DFT results

[r2SCAN meta-GGA] IrNdZr (space group P4/nmm, #129): G-modulus = 26 GPa, Young modulus = 71 GPa